Simulation summary

Ti(CO$_3$)$_2$ (space group R$\bar{3}$, no. 148); r2SCAN+rVV10; formation enthalpy: -2.00 eV/atom